| compound | space group | system | functional | result |
|---|---|---|---|---|
| Al2FeMn | P4/mmm, #123 | (110) surface plane, d_slab = 8.1 Å | PBEsol | mean nearest-neighbour distance 2.493 Å; vertical distance between the film's topmost and bottommost nuclei 6.486 Å; minimum interatomic distance 2.459 Å |
| Sb4SeTe5 | P1, #1 | Se_i× defect, calculated in a cell of 30 atoms | PBE+D3(BJ) | maximum host-atom displacement 0.970 Å |